Calculated properties

Compound	Case	Theory	Remark	Result
monoclinic hafnium oxide	nearest-neighbor Ca_Hf–N_O pair, charge +3, on the O site with 3 Hf at 2.04 to 2.14 Å, atom: O with 1 N at 1.40 Å, 2 Hf at 2.21 to 2.44 Å and 1 Ca at 2.43 Å, 1.4 Å from the defect	r2SCAN ΔSCF	such values missed their lab check	O 1s core-level shift relative to the same site in the perfect crystal 3.32 eV; O 1s BE shift referenced to the mean over O sites in the pristine host 3.08 eV; O 1s initial-state CLS vs. the equivalent site in defect-free bulk 3.09 eV; final-state term of the O 1s CLS (referenced to the equivalent site in the defect-free bulk) 0.23 eV
InGaZnO4 in a low-density amorphous state at 5.24 g/cm³	O atom (neighbours Ga at 1.94 Å (which has 3 O), Zn at 1.95 Å (4 O), In at 2.04 Å (5 O); 2.61 Å from the defect) at an O vacancy with one H 2.1 Å away (charge -1; as H on metal; the missing O was bonded to 2 Ga and 1 Zn; the metals nearest to the vacant site are Ga at 1.4 Å, Ga at 1.4 Å, Zn at 1.9 Å, Ga at 3.8 Å and In at 3.8 Å)	HSE06 ΔSCF on r2SCAN geometries	not checked against measurements; a learned potential made the glass; metals trap two of the electrons, and in HSE06 such forms are almost never as stable as charge +1; without the cell's charged background, about 0.2 eV higher per unit of positive charge	O 1s binding energy relative to the average for oxygen in the defect-free film -0.50 eV
α-cristobalite SiO2(101) with 4.9 single silanols per nm²	O atom (in C3H7O2V; bonded to V) of the adsorbed product of the step O-VO(OiPr)2* + H → O-VO(OiPr)* + iPrOH (earlier: VO(OiPr)3 binds at O-H and loses OiPr as iPrOH), coverage 0.61 per nm²	PBEsol ΔSCF on r2SCAN+rVV10 geometries	not checked against measurements; the product may have lower forms	core-level O 1s binding-energy shift (relative to O bonded to V in gaseous VO(OiPr)3) -0.31 eV
amorphous oxide with a metal composition of In:Ga:Zn = 2:1:3	O atom (neighbours In at 2.08 Å (which has 5 O), In at 2.09 Å (4 O), In at 2.18 Å (6 O); 2.61 Å from the defect) at an O vacancy (charge 0; the missing O was bonded to 3 In and 1 Zn; nearest metals In at 1.7 Å, Zn at 1.9 Å, In at 2.5 Å, In at 2.6 Å and In at 3.2 Å)	r2SCAN ΔSCF	not checked against measurements; a learned potential made the glass; includes a lasting rearrangement of the glass	O 1s binding energy relative to the average for oxygen in the defect-free film -1.12 eV